Computed values

Calculations on W12Si23Bi4As [I4/mmm] with r²SCAN yield a volume of 15.6 Å³ per atom. Calculations on BiScTeO6 [P-31c] with r²SCAN yield a lattice thermal conductivity along a at 300 K by the Boltzmann equation in r2SCAN of 3.60 W/(m K), a lattice thermal conductivity along b at 300 K by the Boltzmann equation in r2SCAN of 3.60 W/(m K), a lattice thermal conductivity along c at 300 K by the Boltzmann equation in r2SCAN of 3.29 W/(m K), a free path beyond which half of the heat is carried at 300 K by the Boltzmann equation in r2SCAN of 13.9 nm, a mean lattice thermal conductivity with one isotope of each element at 300 K by the Boltzmann equation in r2SCAN of 3.51 W/(m K) and a share of the heat-carrying phonons' scattering that is by four-phonon collisions at 300 K by the Boltzmann equation in r2SCAN of 10.0 %. Calculations on SrLa2Se4 [I-42d] with HSE yield an energy of formation of -2.29 eV per atom. With r²SCAN, we obtain for VFe2Al3 [P-3m1] a net moment of 0.00 μB per atom. Calculations on CsAl3GeSb2 [P42/mmc] (temperature: 300) with r²SCAN yield a lattice thermal conductivity in its best direction at 300 K by the Boltzmann equation in r2SCAN of 1.83 W/(m K), a mean lattice thermal conductivity with one isotope of each element at 300 K by the Boltzmann equation in r2SCAN of 1.66 W/(m K), a share of the heat-carrying phonons' scattering that is by four-phonon collisions at 300 K by the Boltzmann equation in r2SCAN of 19.3 %, a free path beyond which half of the heat is carried at 300 K by the Boltzmann equation in r2SCAN of 8.9 nm, a lattice thermal conductivity along a at 300 K by the Boltzmann equation in r2SCAN of 1.55 W/(m K) and a lattice thermal conductivity along b at 300 K by the Boltzmann equation in r2SCAN of 1.55 W/(m K). Calculations on CdGeN2 [I-42d] (temperature: 300) with Boltzmann equation in PET-MAD, on a structure that the potential relaxed and DFT didn't yield a mean lattice thermal conductivity at 300 K by the Boltzmann equation in a learned potential of 25.67 W/(m K), a lattice thermal conductivity in its best direction at 300 K by the Boltzmann equation in a learned potential of 26.82 W/(m K), a lattice thermal conductivity in its worst direction at 300 K by the Boltzmann equation in a learned potential of 23.36 W/(m K), a ratio of the best direction's lattice thermal conductivity to the worst's at 300 K by the Boltzmann equation in a learned potential of 1.15, a mean lattice thermal conductivity with one isotope of each element at 300 K by the Boltzmann equation in a learned potential of 26.92 W/(m K) and a mean width of the phonons, as a share of their frequency, at 300 K by the Boltzmann equation in a learned potential of 0.71 %. With GGA-PBEsol, we obtain for Li2Zn2InGa5As8 [Pmm2] a volume of 21.3 Å³ per atom. Calculations on LaNiGa2 [C2/m] with r²SCAN yield an energy of formation of -0.67 eV per atom.